First-principles data

Calculations on interstitial O near the interface of SiO2 on the polar faces of Al0.25Ga0.75N (0.3 Å into the amorphous SiO2 from interface 2, the N face, (000-1), of Al0.25Ga0.75N against SiO2, bonded to 1 Ga + 1 O + 1 Si at charge +2, bonded to 1 Ga + 1 Si at charge -2) with HISS (remark: one site in one model; the defect moves or rebonds away from this site; not converged with the cell's size; an unsure charge correction; its depth differs with its charge; the same calculation in HSE06 missed its lab check) yield a 0/-2 CTL relative to the Al0.25Ga0.75N VBM of 2.41 eV.